{"formula": "(2×1)-reconstructed Si(100) carrying one H on every dimer atom and 3.4 adsorbed HF/nm²", "case": "surface area of 1.18 nm² per cell", "xc": "HSE06//r2SCAN+rVV10", "remark": "a rebuilt layer, which a real surface needn't reach; r2SCAN+rVV10 missed its lab check on level shifts", "Ev of the slab relative to E_vac [eV]": -6.15, "LUMO level of the slab relative to vacuum [eV]": -4.12}
{"formula": "H-terminated Ge(100)-(2×1) (one H per dimer atom)", "case": "etch step (*Ge)GeF3 + HCl(g) → *GeH + GeClF3(g) (HCl breaking the last Ge-Ge back bond; once the site has reacted with 2 HF), simulation cell of 1.28 nm²", "xc": "r2SCAN+rVV10", "remark": "its k-points omit Γ, so the gap may be too wide", "highest occupied level of the slab relative to the vacuum level before reaction [eV]": -5.47, "E_LUMO (slab, before reaction, vs. vacuum) [eV]": -3.99}
{"formula": "bare GaN(10-10) slab", "case": "etch step HCl(g) → Cl (on 1 Ga) + H (on 1 N) (HCl splitting its H-Cl bond, starting over Ga and N), simulation cell of 0.99 nm²", "xc": "r2SCAN+rVV10", "highest occupied level of the slab relative to the vacuum level before reaction [eV]": -5.88, "E_LUMO (slab, before reaction, vs. vacuum) [eV]": -3.96, "shift in the cell's outward dipole moment in the adsorbed-product state, referenced to the surface before the step [e Å]": -0.24}
{"formula": "NH2/NH-terminated β-Si3N4(0001) (6.0 NH2/nm², 6.0 NH/nm²)", "case": "etch step (*N)2SiF2 + MeOH(g) → (*N)SiF2(OCH3) + *NH (MeOH breaking the Si-N back bond; once the site has reacted with 1 HF; the site also has a dative bond to *NH2), simulation cell of 1.50 nm²", "xc": "r2SCAN+rVV10", "highest occupied level of the slab relative to the vacuum level before reaction [eV]": -4.59, "E_LUMO (slab, before reaction, vs. vacuum) [eV]": -0.72, "change Δp in the outward component of the cell's electric dipole moment from the starting surface to the activated complex [e Å]": 0.28}